Crystal & Space group & Case & measured & Functional & Calculated E$_g$ [eV] \\
\hline
cubic lithium bismuth oxide (Li$_3$BiO$_4$) & #217 & using the Li$_3$NbO$_4$ cell parameters & - & GW (G0W0 from r²SCAN) & 3.8 \\
tetragonal SnPt$_4$Sr$_2$GeSi$_2$ & #115 & - & - & DFT-HSE06 & 0.0 \\
orthorhombic bismuth sulfide (Bi$_2$S$_3$) & #56 & biaxial ε$_∥$ = +2.4%, (001) plane & unstrained Bi2S3 (Pnma): band gap = 1.3 eV (direct) & revTPSS & 1.8 \\
monoclinic Co$_2$CuIn$_4$ intermetallic & #12 & using the Co$_2$CuAl$_4$ cell parameters & - & HSE12s & 0.0 \\
V5ReFe4 & P4/mmm & - & - & rVV10 & 0.0 \\
hexagonal silver gold aluminum oxide (AgAuAl$_2$O$_4$) & #187 & - & - & SCAN & 0.6 \\
rhombohedral Al$_3$In$_2$AsP$_4$ & #160 & biaxial ε$_∥$ = -0.8%, (0001) plane & - & DFT-HSE06 & 1.4 \\
monoclinic C$_3$H$_4$I$_2$O$_2$ & #14 & at 1 GPa & - & DFT (LDA) & 2.6 \\
monoclinic Al$_8$C$_2$S$_7$O & #8 & - & - & DFT (LDA) & 1.9 \\
trigonal Zn$_7$CdS$_7$Se & #156 & - & - & DFT-HSE06 & 1.8 \\
Cs2Te3 & Cmc21 & -2% uniaxial strain along [100] & - & AM05 & 0.5 \\
trigonal InBP$_2$ & #156 & - & - & DFT (LDA) & 0.0 \\
rhombohedral FeRb$_2$Se$_2$O$_6$ & #166 & - & - & DFT-HSE06 & 3.6 \\
cubic lithium niobium ruthenium germanide (LiNbRuGe) & #216 & using the LiNbRuSi cell parameters & - & DFT (LDA) & 0.3 \\
orthorhombic Y$_2$AuCu intermetallic & #26 & using the La$_2$AuCu cell parameters & - & HSEsol & 0.0 \\
orthorhombic Ru$_3$Ni intermetallic & #25 & biaxial ε$_∥$ = +1.5%, (001) plane & - & DFT-r2SCAN & 0.0 \\
hexagonal Ba$_2$Zn$_2$GeSn & #187 & - & - & DFT-PBEsol & 0.0 \\
ReSTe & F-43m & -1.5% uniaxial strain along [110] & - & SCAN0 & 1.1 \\
hexagonal SiO$_2$ & #182 & -1.6% uniaxial strain parallel to [0001] & unstrained SiO2 (phase not stated): band gap = 9.0 eV (300 K) & TASK & 8.6 \\
tetragonal tungsten germanide (WGe$_2$) & #139 & biaxial ε$_∥$ = +3.6%, (001) plane & - & WC & 0.0 \\
Al5As3Se3 & Pmm2 & - & - & DFT-HSE06 & 2.1 \\
trigonal WTiS$_3$Se & #156 & - & - & sX-LDA & 0.0 \\
monoclinic strontium tin telluride (SrSn$_5$Te$_6$) & #12 & - & - & MVS & 0.8 \\
orthorhombic AlIn$_3$P$_2$Sb$_2$ & #38 & -1% uniaxial strain parallel to [100] & - & PBE0 & 1.3 \\